Computed values

Q: What does DFT-HSE06 give for Ta on Hf's site next to Zr on Hf's site in monoclinic HfO2 (P21/c) (charge 0, spin 1/2, about C1 symmetry, nucleus: Zr with 7 O at 2.04 to 2.28 Å, part of the defect, 3.4 Å from the atom with the most spin)?
A: The Voronoi spin population of the atom is 0.017 electrons, the s-projected spin magnetization within the atom's PAW sphere is 0.001 electrons and the d contribution to the site's PAW-sphere spin magnetisation is 0.012 electrons.

Task: estimate the r2SCAN on HSE06 geometries result for the (In(Si) + Cr(i)) complex in silicon (charge +1, spin 2, about Cs symmetry, nucleus: Si with 4 Si at 2.33 to 2.41 Å and 1 Cr at 2.56 Å, 2.56 Å from the atom with the most spin).
Answer: Voronoi spin population of the atom 0.062 electrons